binary-encounter-Bethe (BEB) theory on Hartree-Fock orbitals with an ωB97M-V threshold predicts that gaseous BOBr (name: bromooxoboron) (remark: not checked against measurements) has a maximum total electron ionization cross section σ_max of 6.20 Å² and an incident electron energy at maximum ionization cross section of 78 eV.
binary-encounter-Bethe (BEB) theory on Hartree-Fock orbitals with an ωB97M-V threshold gives gaseous SiHClI2 (name: chlorodiiodosilane) (remark: not checked against measurements) a maximum total electron ionization cross section σ_max of 16.1 Å² and an incident electron energy at maximum ionization cross section of 59 eV.
binary-encounter-Bethe (BEB) theory on Hartree-Fock orbitals with an ωB97M-V threshold gives gaseous InF3(C2H4) (name: (ethylene)trifluoroindium) (remark: not checked against measurements) a maximum total electron ionization cross section σ_max of 10.5 Å² and an incident electron energy at maximum ionization cross section of 106 eV.
binary-encounter-Bethe (BEB) theory on Hartree-Fock orbitals with an ωB97M-V threshold gives gaseous AsO2(OH) (name: hydroxodioxoarsenic) (remark: not checked against measurements) a maximum total electron ionization cross section σ_max of 6.84 Å² and an incident electron energy at maximum ionization cross section of 96 eV.
binary-encounter-Bethe (BEB) theory on Hartree-Fock orbitals with an ωB97M-V threshold predicts that gaseous Sn(OH)(dmap) (name: (1-dimethylamino-2-propoxo)(hydroxo)tin) (remark: not checked against measurements) has a maximum total electron ionization cross section σ_max of 21.6 Å² and an incident electron energy at maximum ionization cross section of 78 eV.
binary-encounter-Bethe (BEB) theory on Hartree-Fock orbitals with an ωB97M-V threshold predicts that gaseous Ta(NtBu)(NEtMe)3 (name: (tert-butylimido)tris(ethylmethylamido)tantalum (TBTEMT)) (remark: not checked against measurements; Hartree-Fock's electronic state may differ from DFT's) has a maximum total electron ionization cross section σ_max of 47.8 Å² and an incident electron energy at maximum ionization cross section of 76 eV.
binary-encounter-Bethe (BEB) theory on Hartree-Fock orbitals with an ωB97M-V threshold predicts that gaseous Nb(SH) (name: (sulfanyl)niobium) (remark: not checked against measurements; Hartree-Fock's electronic state may differ from DFT's) has a maximum total electron ionization cross section σ_max of 10.6 Å² and an incident electron energy at maximum ionization cross section of 56 eV.
binary-encounter-Bethe (BEB) theory on Hartree-Fock orbitals with an ωB97M-V threshold predicts that gaseous NbI3 (name: niobium triiodide) (remark: not checked against measurements; its ionization threshold is unsure; Hartree-Fock's electronic state may differ from DFT's) has a maximum total electron ionization cross section σ_max of 19.5 Å² and an incident electron energy at maximum ionization cross section of 56 eV.
binary-encounter-Bethe (BEB) theory on Hartree-Fock orbitals with an ωB97M-V threshold gives gaseous MoH(CO)4 (name: tetracarbonylhydridomolybdenum) (remark: not checked against measurements; its ionization threshold is unsure; Hartree-Fock's electronic state may differ from DFT's) a maximum total electron ionization cross section σ_max of 15.8 Å² and an incident electron energy at maximum ionization cross section of 88 eV.
binary-encounter-Bethe (BEB) theory on Hartree-Fock orbitals with an ωB97M-V threshold gives gaseous CCl2Br (name: bromodichloromethyl radical) (remark: not checked against measurements) a maximum total electron ionization cross section σ_max of 11.5 Å² and an incident electron energy at maximum ionization cross section of 70 eV.
binary-encounter-Bethe (BEB) theory on Hartree-Fock orbitals with an ωB97M-V threshold gives gaseous NbEtF4 (name: ethyltetrafluoroniobium) (remark: not checked against measurements; Hartree-Fock's electronic state may differ from DFT's) a maximum total electron ionization cross section σ_max of 11.9 Å² and an incident electron energy at maximum ionization cross section of 104 eV.
binary-encounter-Bethe (BEB) theory on Hartree-Fock orbitals with an ωB97M-V threshold gives gaseous SnH3(vinyl) (name: trihydrido(vinyl)tin) (remark: not checked against measurements) a maximum total electron ionization cross section σ_max of 9.86 Å² and an incident electron energy at maximum ionization cross section of 64 eV.
binary-encounter-Bethe (BEB) theory on Hartree-Fock orbitals with an ωB97M-V threshold gives gaseous InH2(SMe) (name: dihydrido(methanethiolato)indium) (remark: not checked against measurements) a maximum total electron ionization cross section σ_max of 11.6 Å² and an incident electron energy at maximum ionization cross section of 67 eV.
binary-encounter-Bethe (BEB) theory on Hartree-Fock orbitals with an ωB97M-V threshold predicts that gaseous BMe2(NHMe) (name: dimethyl(methylamino)borane) (remark: not checked against measurements) has a maximum total electron ionization cross section σ_max of 12.9 Å² and an incident electron energy at maximum ionization cross section of 75 eV.
binary-encounter-Bethe (BEB) theory on Hartree-Fock orbitals with an ωB97M-V threshold predicts that gaseous SnCl(OH)3 (name: chlorotrihydroxotin) (remark: not checked against measurements) has a maximum total electron ionization cross section σ_max of 11.0 Å² and an incident electron energy at maximum ionization cross section of 84 eV.
binary-encounter-Bethe (BEB) theory on Hartree-Fock orbitals with an ωB97M-V threshold gives gaseous TiClI (name: chloroiodotitanium) (remark: not checked against measurements; Hartree-Fock's electronic state may differ from DFT's; may be too high, from the shift of the highest orbital) a maximum total electron ionization cross section σ_max of 13.7 Å² and an incident electron energy at maximum ionization cross section of 55 eV.